Calculated properties

1. triclinic Al4Ga3InSbAs7 (P1, no. 1): DFT (LDA) (remark: doubtful: it includes the strain energy of another functional's geometry) mixing enthalpy with respect to C2 InGa3Al4As8 and C2 InGa3Al4Sb8 14.93 meV per atom
2. InGa3Al4Sb4As4 (P1): DFT-PBEsol mixing enthalpy with respect to C2 InGa3Al4As8 and C2 InGa3Al4Sb8 30.56 meV per atom
3. InGa3Al4Sb7As (P1): DFT (LDA) (remark: doubtful: it includes the strain energy of another functional's geometry) mixing enthalpy with respect to C2 InGa3Al4As8 and C2 InGa3Al4Sb8 8.169 meV per atom